Computed values

According to scalar-relativistic ωB97M-V, an isolated pair of neutral Re and Au atoms (lowest electronic state found, relative to the separate atoms) (remark: not checked against measurements) has a two-body interaction energy at 1 Å separation of 319.4 eV.